We ran PBEsol on Sc3In2N5 in I4/mmm and found that its bulk modulus is 197 GPa.

We ran PBEsol on the Hf<sub>Zr</sub><sup>0</sup> defect in a sheet of ordered Hf<sub>0.5</sub>Zr<sub>0.5</sub>Se<sub>2</sub> (36-atom cell, from the pure elements) and found that its formation energy E<sub>f</sub> is 0.02 eV.

When the V<sub>Si</sub><sup>0</sup> defect (site 1 of 3) in HfTiZr<sub>2</sub>Si<sub>4</sub>O<sub>16</sub> in C2, no. 5 (24-atom cell) is calculated with PBE0, the computed highest occupied to lowest unoccupied eigenvalue gap is 3.167 eV, the total spin moment m<sub>s</sub> of the cell is 4 Bohr magnetons and the largest single-site spin moment (m<sub>max</sub>) is 0.750 Bohr magnetons.

When the TiPtSi(110) surface in F-43m, no. 216 (4.2 Å film) is calculated with PBE, the work function is 4.11 eV.

We ran PET-OMAD-S (machine-learned potential) on GaAlSbP in Cm, no. 8 and found that its v<sub>L</sub> (polycrystal) is 4.987 km s⁻¹, its polycrystalline transverse sound velocity is 2.786 km s⁻¹ and its Debye temperature from elastic constants is 319.4 K.

We ran PBEsol on CsPt2Se3 in R-3m and found that its average volume per atom is 27.8 A^3/atom.

We ran PBEsol on O substituting for C in Ti2CrCN2 in P-3m1 (1 in 4) and found that its N(E) within ~0.4 eV of E<sub>F</sub> is 0.417 states/eV per atom, its degree of spin polarisation around E<sub>F</sub> is 6.97 %, its total spin moment m<sub>s</sub> of the cell is 7.613 Bohr magnetons and its largest single-site spin moment (m<sub>max</sub>) is 2.184 Bohr magnetons.

When a sheet of Ge2SSe in P21/m (4 layers) is calculated with rev-vdW-DF2 (remark: doubtful), the m<sub>e</sub>* is 2.03 m_0.